DFT results

Formula  Symmetry  Method  Computed energy band gap [eV]
HgCu$_{2}$S  I$\bar{4}$2d, No. 122  r2SCAN  0.93